Simulation summary

## gaseous ScCl2(OEt)⁻, doublet, anion of: dichloro(ethoxo)scandium
ωB97X-D3(BJ) results
zero-point vibrational energy: 1.943 eV

## H2S adsorbate on a clean TiN(100) substrate, coverage 0.86 per nm², intact
rev-vdW-DF2 results
remark: the same calculation in r2SCAN+rVV10 missed its lab check; the program warned about an electronic state
E_ads (negative for stable adsorption): -0.52 eV

## rutile-type TiO2 with 1 substitutional Al on the Ti sublattice and 1 interstitial H per 8-formula-unit cell, lowest arrangement found, (101) film clamped to the lattice of IrO2, space group P1, the ideal rutile cell's axes
r2SCAN+rVV10 results
remark: not checked against measurements; for one orientation of the dopants; undoped rutile TiO2 comes out much too soft; includes local shifts around the defects
mean Ti polar displacement along the a axis: 0.004 Å
mean polar off-centring of titanium along the b axis: 0.029 Å
c component of the average Ti polar displacement: 0.047 Å

## hydroxylated monoclinic HfO2(001), with 7.6 bridging OH per nm², Si atom (in C3H9Si; bonded to 3 C, and to O of the surface) of reacted SiMe3Cl (split into C3H9Si (on O) and Cl (on Hf)), coverage 0.95 per nm²
r2SCAN+rVV10 results
remark: other products may be lower
minimum bond distance r_min(Si–C): 1.87 Å
d_max(Si–C): 1.88 Å
distance from adsorbate Si to the bonded surface O atom: 1.71 Å
height relative to the topmost heavy atom of the surface before adsorption: 1.6 Å